Computed values

formula; symmetry; case; functional; remark; result
Zn5Au; Cmmm; -; MACE-MPA-0 (machine-learned potential); -; volume 15.2 Å³ per atom
Cu2CaO3; Pmmn; (001)-plane biaxial strain: +1%, cell clamped out of plane; optB86b-vdW; -; N(E) within ~0.4 eV of E_F 0.293 states/eV per atom
SbCl5; P2_1/c; at 3 gigapascals; r2SCAN+D4; doubtful; average electron effective mass 2.30 m₀
AlIn2P3; C2/m; -; r2SCAN+rVV10; -; "reflectance at 589 nm 49.55 %; refractive index at 589 nm 3.952; k (589 nm) 2.610; refractive index at 193 nm 1.115; k (193 nm) 2.461"
AlFe4VSi2; R3m; under uniaxial strain of -2.4% in the [0001] direction, other dimensions fixed; GGA-PBEsol; -; "N(E) within ~0.4 eV of E_F 0.478 states/eV per atom; total energy per atom referenced to zero strain 9.318 meV/atom; uniaxial stress σ (positive in tension) -12.02 GPa"
HfSn3S6Se2; P3m1; -; rev-vdW-DF2; -; ΔE_f -0.76 eV atom⁻¹
C3HClTe3; P21/c; -; GW (G₀W₀@HSE06); -; calculated direct gap E_g,dir 2.108 eV
Co3PdNi4; Cm; -; PET-OMat-S (machine-learned potential); -; lowest zone-centre optic mode frequency (negative when imaginary) 91.11 cm-1
Cu2Ge; Fm-3m; -; SevenNet-l3i5 (machine-learned potential); -; ΔE_f 0.14 eV atom⁻¹
BiInNa2I6; R3; biaxial ε_∥ = -0.5%, (0001) plane; HSE06 hybrid DFT; -; volume 42.5 Å³ per atom
TaNb3Co2Si4; Cm; -; GAM; doubtful: it includes the strain energy of another functional's geometry; ΔE_f -1.08 eV atom⁻¹
Co5IrTaTi; Pmm2; -; GGA-PBEsol; -; calculated electronic band gap 0.00 eV
C6H4ClNO2; P1; at 6 GPa; DD-r2SCANH; -; calculated direct gap E_g,dir 5.168 eV
Ag3Ta2; I4/mmm; -; r2SCAN meta-GGA; -; volume 17.3 Å³ per atom
BiSb3S3Te3; Imm2; at 6 GPa; GGA-PBEsol; -; N(E) within ~0.2 eV of E_F 0.473 states/eV per atom
HfScNO2; Imma; at 2.5 gigapascals; r2SCAN+rVV10; -; calculated direct gap E_g,dir 0.922 eV
AlFe5V4; P4/mmm; -; r2SCAN meta-GGA; doubtful: the cells may be in different spin or electronic states, so their differences needn't come from the stated change; "N(E) within ~0.2 eV of E_F 0.642 states/eV per atom; near-E_F spin polarization 38.15 %; maximum local spin moment 2.272 μB"
GeBr4; I-42m; at 6 gigapascals; r2SCAN+D3(BJ); -; average electron effective mass 0.63 m₀
MgNi8; I4/mmm; using the Ni8Al cell parameters; r2SCAN meta-GGA; -; "N(E) within ~0.2 eV of E_F 1.039 states/eV per atom; near-E_F spin polarization -68.95 %; arithmetic mean of the Voigt and Reuss shear moduli 99.69 GPa; modulus of elasticity (Hill average) 257.9 GPa; C11 372.4 GPa; C12 82.00 GPa"
PbCd3Te4; Pm-3m; -; DFT-LDA; -; "Poisson's ratio ν_H in the Hill approximation 0.299; longitudinal sound speed in the polycrystalline material 3.475 km s⁻¹; polycrystalline transverse sound velocity 1.859 km s⁻¹; Debye temperature from elastic wave velocities 203.4 K"
PdCu8; I4/mmm; +2.4% uniaxial strain along [001]; GFN1-xTB (tight binding); -; "total energy per atom referenced to zero strain 1.006 meV/atom; uniaxial stress σ (positive in tension) 1.062 GPa"
PbInAlMgO6; R3; -; GGA-PBEsol; -; volume 11.4 Å³ per atom
Be2SeS; P-4m2; -; SCAN+rVV10; -; ΔE_f -1.11 eV atom⁻¹
C10H10O4S2; P-1; at 8 gigapascals; SCAN; -; calculated direct gap E_g,dir 3.145 eV
Y2CoNi4Ge3; P-4m2; -; PBEsol+SOC; -; "N(E) within ~0.2 eV of E_F 0.852 states/eV per atom; maximum local spin moment 1.559 μB; maximum on-site orbital magnetic moment (absolute value) 0.118 μB"
Bi2CdO6; C2/m; -; GGA-PBEsol; -; calculated electronic band gap 0.00 eV
FeNi2Ga; P4/mmm; at 5 GPa; GGA-PBEsol; -; volume 11.0 Å³ per atom
Sn2CdS3; Cmcm; -; r2SCAN meta-GGA; doubtful: it includes the strain energy of another functional's geometry; energy relative to the I4/mmm ordering 5.329 meV/atom
C22H12N2O2S; P-1; at 0.5 gigapascals; AK13; doubtful; average electron effective mass 7.57 m₀
Pt6MnLi5; Immm; -; r2SCAN meta-GGA; not the ground state; "ρ 12.63 g/cm^3; mean nearest-neighbour (NN) spacing 2.649 Å; lattice parameter along the a axis 3.866 Å; b-axis lattice constant 7.428 Å; c lattice constant 11.54 Å; average of the 12 shortest interatomic distances from the Li site 2.694 Å"
Cu2ZnMgN; P4/mmm; -; HSE06 hybrid DFT; doubtful: it includes the strain energy of another functional's geometry; ΔE_f 0.34 eV atom⁻¹
Mn2CoMgB; P4/mmm; -; HSE06 hybrid DFT; -; volume 14.0 Å³ per atom